Calculations on gaseous Ge(Me-amd)2 (name: bis(N,N'-dimethylacetamidinato)germanium) with binary-encounter-Bethe (BEB) theory on G0W0 levels//ωB97X-D3(BJ) (remark: not checked against measurements) yield a total electron impact ionisation cross-section at 8 eV of 0.332 Å², a total electron impact ionisation cross-section at 10 eV of 1.76 Å², a total electron impact ionisation cross-section at 12 eV of 3.64 Å², a total electron impact ionisation cross-section at 15 eV of 7.27 Å², a total electron impact ionisation cross-section at 20 eV of 15.3 Å² and a total electron impact ionisation cross-section at 30 eV of 26.5 Å².
Calculations on gaseous W(CO)4(CNMe) (name: tetracarbonyl(methyl isocyanide)tungsten) with binary-encounter-Bethe (BEB) theory on G0W0 levels//ωB97X-D3(BJ) (remark: not checked against measurements) yield a total electron impact ionisation cross-section at 8 eV of 0.401 Å², a total electron impact ionisation cross-section at 10 eV of 1.76 Å², a total electron impact ionisation cross-section at 12 eV of 2.96 Å², a total electron impact ionisation cross-section at 15 eV of 4.91 Å², a total electron impact ionisation cross-section at 20 eV of 10.0 Å² and a total electron impact ionisation cross-section at 30 eV of 17.8 Å².